Computed values

optB88-vdW//rev-vdW-DF2 run on MoOF3/Mo(321) adsorption system (remark: the same calculation in rev-vdW-DF2 missed its lab check on binding energies) finished: harmonic free energy of adsorption at 10 Pa (200 °C) = -3.74 eV, harmonic free energy of adsorption at 10 Pa (300 °C) = -3.43 eV, harmonic free energy of adsorption at 10 Pa (400 °C) = -3.11 eV